First-principles data

the gas-phase reaction TaCl4(acac) → TaCl4 + acac, acac: acetylacetonato; a collision-limit estimate on CCSD(T)//PBE0-D3(BJ) (remark: not checked against measurements); upper-bound log10 k(p→∞) at 200 °C, with k in s⁻¹: -24.8; upper-bound log10 k(p→∞) at 300 °C, with k in s⁻¹: -16.8; upper-bound log10 k(p→∞) at 400 °C, with k in s⁻¹: -11.2
a free-standing (011) film of 3 cation layers cut from polar orthorhombic (Pca21) Hf0.5Zr0.5O2, polar axis c, Hf and Zr in alternate planes, bare, faces named by its polarization as cut; PBEsol on r2SCAN+rVV10 geometries (remark: not checked against measurements); bulk energy of the parent phase with respect to monoclinic P21/c bulk: 55.2 meV per cation
a free-standing (111) film of 5 cation layers cut from polar orthorhombic (Pca21) HfO2, polar axis c, with 1 × (3 O replaced by 2 N) on each face per 45 Å² cell; r2SCAN+rVV10 (remark: the same calculation in HSE06 missed its lab check; the k-mesh can miss a band edge); bulk-based ionization potential (IP) of the positive polar face: 6.93 eV; ionisation energy from the bulk band edge (polarisation's negative face): 7.69 eV
gaseous SiCl2(C2H4), name: dichloro(ethylene)silicon; ωB97M-V without VV10//ωB97X-D3(BJ); magnitude of the dipole moment: 1.28 D
solid Rh(C6H10)(C5H5) (C6H10 has SMILES C=CCCC=C), molecular crystal, space group Pc, 2 formula units per primitive cell, hypothetical packing copied from the Co analogue, an ordered model of a disordered crystal; rev-vdW-DF2 (remark: this method missed its lab check on differences between like compounds; this functional's sublimation energies depend on the pseudopotentials); static sublimation energy without vibrational contributions: 89.5 kJ/mol; latent heat of sublimation at 298 K, estimated by subtracting 2RT from the static energy: 84.5 kJ/mol; static sublimation energy without molecular relaxation: 90.8 kJ/mol; energy change on relaxing an isolated molecule from its crystal geometry: -1.3 kJ/mol
amorphous InGaZnO4 of low density (5.53 g/cm³), metal with a share of the trapped electrons at interstitial H (charge -1; with two electrons trapped on metals); LAK ΔSCF on r2SCAN geometries (remark: not checked against measurements; a learned potential made the glass; without the cell's charged background, about 0.2 eV higher per unit of positive charge; some sites may ionize in a larger cell; most sites include a lasting rearrangement of the glass; most sites are probably less stable than at charge +1); Ga 2p ⟨ΔEb⟩ over 7 Ga sites (zero at the mean Ga binding energy of the film without defects): -0.30 eV; min. ΔBE(Ga 2p) (7 Ga sites, vs. mean Ga BE of the defect-free film): -0.80 eV; Ga 2p core-level binding energy shift relative to the Ga average in the defect-free film (maximum over 7 sites where the atom is Ga): 0.34 eV
3C-SiC (F-43m) with N on 3.7% of the Si sites (1.8×10²¹ cm⁻³), periodic array of neutral dopants, at the undoped r2SCAN lattice, site symmetry 3m, no spin-orbit coupling; HSE06 on r2SCAN geometries (remark: not checked against measurements); computed host bandgap before doping: 2.224 eV; computed HOMO–LUMO gap of the doped supercell over the sampled k-points: 0.827 eV
isolated neutral H–Ga atom pair, lowest-energy electronic solution found, vs. two non-interacting atoms; scalar-relativistic MP2 (remark: not checked against measurements); interaction potential at an internuclear distance of 0.25 Å: 414.1 eV; interaction potential at an internuclear distance of 0.3 Å: 267.1 eV; interaction potential at an internuclear distance of 0.35 Å: 179.9 eV; interaction potential at an internuclear distance of 0.4 Å: 126.1 eV; interaction potential at an internuclear distance of 0.45 Å: 91.44 eV; interaction potential at an internuclear distance of 0.5 Å: 68.18 eV
Au₂SrGe₂ (I4/mmm), structure optimized with r2SCAN; r2SCAN + Boltzmann transport with a constant mean free path (remark: this method missed its lab check; the bands' parts of the mean Hall coefficient nearly cancel, so unequal scattering could change even its sign); ordinary low-field Hall coefficient RH for B ∥ a at 295 K (negative for electrons): 1.46 ×10⁻¹⁰ m³/C; initial slope dρ_H/dB of the ordinary Hall resistivity at 295 K for B ∥ c (negative if electron-like): -2.43 ×10⁻¹⁰ m³/C; directionally averaged low-field Hall coefficient R0 at T = 295 K: 0.162 ×10⁻¹⁰ m³/C
electron-induced dipolar dissociation of gaseous CF₃CH=CF₂ into F⁻ and CF₂CHCF₂⁺, parent molecule: 1,1,3,3,3-pentafluoropropene; ωB97M-V//ωB97X-D3(BJ) (remark: not checked against measurements); minimum energy thermochemically required for the reaction at 0 K: 9.05 eV
CuYP₂ (P4/nmm), structure optimized with r2SCAN; r2SCAN + Boltzmann transport with a constant mean free path (remark: this method missed its lab check; the mean Hall coefficient's sign depends on the scattering that is assumed; so anisotropic that a polycrystal's value can lie far from the mean; numerically unsure, as it hardly conducts in one direction); ordinary low-field Hall coefficient RH for B ∥ a at 295 K (negative for electrons): 1.23 ×10⁻¹⁰ m³/C; initial slope dρ_H/dB of the ordinary Hall resistivity at 295 K for B ∥ c (negative if electron-like): 2.04 ×10⁻¹⁰ m³/C; directionally averaged low-field Hall coefficient R0 at T = 295 K: 1.50 ×10⁻¹⁰ m³/C
gas-phase reaction SiH3N(C(CH3)(NCH3))(CH3) → SiHN(C(CH3)(NCH3))(CH3) + H2; optB88-vdW//PBE0-D3(BJ) (remark: not checked against measurements); ΔHr(T = 298 K): 97.3 kJ/mol
a-SiO₂ in the dried state (surface concentration of free OH: 1.4/nm²) with Si sites that are strained and exposed, reaction O-H* + HfCl4 → O-HfCl3* + HCl at a full inhibitor layer of butanethiol (bound by BuSH → C4H9S* + H*; 0.7 per nm²), cell footprint 1.45 nm²; r2SCAN+rVV10 (remark: not checked against measurements; one patch of a glass that a learned potential made; the slab has a lower form); apparent barrier (transition state vs. separated reactants): -0.28 eV; reaction barrier from the adsorbed state: 0.77 eV; change in transition-state energy due to the inhibitor (inhibited − uninhibited, most favorable site on each): 0.05 eV; reaction energy to the adsorbed products, relative to the separated reactants: -0.41 eV; ΔE, separated reactants → separated products: -0.09 eV
gas-phase ion-pair formation e⁻ + EtOH → C2H5⁺ + OH⁻ + e⁻, parent molecule: ethanol; CCSD(T)//ωB97X-D3(BJ) (remark: not checked against measurements); minimum energy thermochemically required for the reaction at 0 K: 10.27 eV
C (Fd-3m), substitutional Cl, charge -2, spin 1/2, about Cs symmetry, nucleus: Cl with 3 C at 1.73 to 2.06 Å, part of the defect, 2.06 Å from the atom with the most spin; HSE (remark: the isotropic part lacks core polarization; in a test radical the isotropic part was over 25% off the all-electron value); smallest-magnitude principal value of the ³⁵Cl hyperfine tensor: 243 MHz; ³⁵Cl principal hyperfine coupling constant of intermediate magnitude: 243 MHz; ³⁵Cl principal hyperfine coupling constant of largest magnitude: 353 MHz
gas-phase reaction Zr(NHMe)(OMe)3 → ZrH(OMe)3 + HN=CH2; ωB97M(2)//PBE0-D3(BJ) (remark: not checked against measurements; the saddle lies below the separated products); single-step barrier height in enthalpy at 298 K: 172.0 kJ/mol
c-CCHCHCHCHCH/Rh(211); rev-vdW-DF2; d(C_ads–Rh_surf), shortest: 1.98 Å; length of the longest C-C bond within the adsorbed species: 1.46 Å
isolated neutral He–Zn atom pair, lowest-energy electronic solution found, vs. two non-interacting atoms; scalar-relativistic ωB97M-V (remark: not checked against measurements); interaction potential at an internuclear distance of 1.2 Å: 5.862 eV; interaction potential at an internuclear distance of 1.3 Å: 4.203 eV; interaction potential at an internuclear distance of 1.4 Å: 3.100 eV; interaction potential at an internuclear distance of 1.5 Å: 2.336 eV; interaction potential at an internuclear distance of 1.6 Å: 1.786 eV; interaction potential at an internuclear distance of 1.8 Å: 1.065 eV
4H-SiC, substitutional Zr on the C site, 4H crystal, defect of charge +1 and spin 2S = 1, Zr sitting off the k-type C lattice site; r²SCAN; off-centre shift of zirconium relative to the lattice site: 0.97 Å
diamond-cubic Ge, substitutional N, approximately trigonal (C_3v) centre, charge q = 0, spin state S = 1/2, lattice constants from experiment; PBEsol on HSE06 geometries (remark: probably depends on the cell's size; sensitive to the k-mesh); spin population summed over all Ge atoms: 0.93 electrons; spin population summed over all N atoms: 0.07 electrons
a-In–Ga–Zn–O with cation ratio In:Ga:Zn = 1:3:2, O atom (bonded to 2 Ga and 1 Zn; to 2 Ga without the defect; 3.32 Å from the defect) at an O vacancy (charge 0; the missing O was bonded to 1 In, 1 Ga and 1 Zn; nearest metals Zn at 1.5 Å, Ga at 1.6 Å, In at 2.5 Å, Ga at 3.1 Å and Ga at 3.1 Å); r²SCAN (remark: such values missed their lab check; a learned potential made the glass); C_Q (e²qQ/h) of ¹⁷O: 4.94 MHz; η (EFG): 0.65
amorphous Ta₂O₅ surface with an OH density of 4.7 nm⁻², bis(ethylcyclopentadienyl)ruthenium adsorbed on a full inhibitor layer of butylphosphonic acid (bound by BuPO3H2 + OH* → PC4H10O3* + H2O; 4.7 per nm²), less one molecule per cell,, cell footprint 1.27 nm²; transition-state theory on optB88-vdW//r2SCAN+rVV10 (remark: not checked against measurements; one patch of a glass that a learned potential made; the reference layer relaxed to a lower form; the slab has a lower form; with estimated vibrations); kB T² d ln k_des/dT for molecular desorption at 250 °C: 0.90 eV; log10(k_des/s⁻¹) for molecular desorption at 150 °C: 7.5; log10(k_des/s⁻¹) for molecular desorption at 250 °C: 9.6; log10(k_des/s⁻¹) for molecular desorption at 350 °C: 10.9
hydroxylated α-Al₂O₃(0001) surface with 15.3 bridging OH groups per nm², ordered monolayer of the silanetriol C11H26O4Si (O-H* + R-Si(OH)3 → O-Si(OH)2R* + H2O, R = 11-hydroxyundecyl), molecules packed at 3.41 per nm², 2 to a cell; rev-vdW-DF2 (remark: the silanes aren't cross-linked); number of gauche defects in the tails: 0 per cell; mean molecule–substrate bond count: 1 per molecule; mean bond length between adsorbate Si and surface O: 1.65 Å
3-layer stack of H-MoTe2 in AbA BcB CbC stacking, stacking order: bottom → top, anions: uppercase; r2SCAN+rVV10; cell parameter a (kept at the isolated-layer value): 3.536 Å